TcThSi (Pnma), (1 0 1) face by RPBE => adsorption energy of whole N2 in RPBE -0.89 eV
Ru2MoZrAs2 (P2_1/m), (1 0 1) face by RPBE => adsorption energy of whole N2 in RPBE -0.67 eV